Computed values

Calculations on a MgTi5N6(10-1) slab (#12) (slab: large) with BEEF-vdW, on RPBE's structures yield an E_ads of CO (BEEF-vdW) of -0.52 eV. Calculations on a Sc2Zr3Ge4(100) slab (#14) with BEEF-vdW, on RPBE's structures yield an E_ads of CO (BEEF-vdW) of -1.59 eV. With BEEF-vdW, on RPBE's structures, we obtain for a Pt2Ge(001) slab (#139) an E_ads of CO (BEEF-vdW) of -0.99 eV. Calculations on a Pt7Ge(111) slab (#225) with BEEF-vdW, on RPBE's structures yield an E_ads of CO (BEEF-vdW) of -1.44 eV. With BEEF-vdW, on RPBE's structures, we obtain for a Pt3Ge2(110) slab (#63) an E_ads of CO (BEEF-vdW) of -0.75 eV. Calculations on the (112) surface of MoB (I41/amd) with BEEF-vdW, on RPBE's structures yield an E_ads of CO (BEEF-vdW) of -1.27 eV. With BEEF-vdW, on RPBE's structures, we obtain for a La2Y3Pt4(100) slab (#14) an E_ads of CO (BEEF-vdW) of -1.07 eV. Calculations on a W(100) slab (#223) with BEEF-vdW, on RPBE's structures yield an E_ads of CO (BEEF-vdW) of -2.01 eV. With BEEF-vdW, on RPBE's structures, we obtain for a Zr4AlSi(101) slab (#97) an E_ads of CO (BEEF-vdW) of -2.89 eV. Calculations on an AlB2-type TiB2(10-11) slab with BEEF-vdW, on RPBE's structures yield an E_ads of CO (BEEF-vdW) of -1.35 eV. With BEEF-vdW, on RPBE's structures, we obtain for a Zr2NbC3(010) slab (#62) (slab: large) an E_ads of CO (BEEF-vdW) of -0.981 eV.